Calculated properties

crystal	case	method	remark	smallest pseudocubic lattice constant [Å]	intermediate pseudo-cubic cell parameter [Å]	largest pseudocubic lattice parameter [Å]
Sc-doped monoclinic ZrO2 (P21/c) with Sc on 18.8% of cation sites and charge-compensating vacancies on 4.69% of O sites	zero external stress, random alloy modelled by one Zr26Sc6O61 SQS	hybrid DFT (HSE06)	not checked against measurements	5.163	5.176	5.297
strontium-doped tetragonal ZrO2 (space group P42/nmc) with Sr on 3.12% of its cation sites and compensating vacancies on 1.56% of its O sites	epitaxial constraint: polar phase (111), biaxial strain +2%, orientation of lowest energy for this phase, 1 SQS, Zr31SrO63	r2SCAN+rVV10	not checked against measurements; the tetragonal cell is distorted, and is tetragonal only on average	5.135	5.139	5.226
antipolar orthorhombic ZrO2 (Pbca) with 3.12 cat.% Y, 3.12 cat.% Ga and charge-compensating oxygen vacancies (1.56% of O sites)	zero external stress, random alloy modelled by one Zr30YGaO63 SQS	DFT (PBEsol)	not checked against measurements	5.029	5.084	5.243
monoclinic (P21/c) HfO2 with Sn on 6.25% of the cation sites and uncompensated vacancies on 3.12% of the O sites	stress-free, one quasi-random Hf30Sn2O62 cell	hybrid DFT (HSE06)	not checked against measurements	5.108	5.165	5.312
Zn-substituted Pbca Hf0.5Zr0.5O2 (antipolar orthorhombic), Zn/(all cations) = 3.12%, compensating O vacancy site fraction = 1.56%	zero external stress, random alloy modelled by one Zr16Hf15ZnO63 SQS	DFT (r2SCAN)	not checked against measurements	5.024	5.092	5.243